According to DFT (PBEsol), a boron substitutional on carbon (B_C) (next to 1 Nb, 4 Ta and 1 Ti) in C₄NbTa₂Ti in Cmmm (25% B doping) has a density of states within about 0.4 eV of the Fermi level of 0.318 states/eV per atom.

At the r2SCAN meta-GGA level, a neutral selenium vacancy defect (Vac_Se) (next to 3 Cd and 1 Hg) in Cd₄Hg₂S₃Se₃ in P1 (24-atom supercell) shows a mean outward shift of the defect site's first shell of neighbours of -0.214 Å and a largest shift of a host atom of 1.925 Å.